Within HSE06-D3//r²SCAN+rVV10, SiH$_2$I$_2$ adsorbed on α-cristobalite SiO$_2$(101) with 4.9 Si-CH$_3$ per nm² (coverage 0.61 per nm², intact) (remark: not checked against measurements) is found to have an adsorption energy (negative if bound) of -0.56 eV.

BMe3 adsorbed on bare Si(100), with buckled dimers (p(2×2)) (coverage 0.85 per nm², intact) was studied in ωB97M-V//r²SCAN+rVV10 (remark: the same calculation in r2SCAN+rVV10 missed its lab check; at best metastable, as a reacted form is lower in r2SCAN+rVV10), where its adsorption energy (negative if bound) equals -0.57 eV.